tetragonal CuAu2BiSe4 in I-42m by r2SCAN (remark: doubtful: the cell and its end members may not have kept one structure) -> ΔE_mix vs. I-42m Cu3BiSe4 and I-42m Au3BiSe4 1.097 meV per atom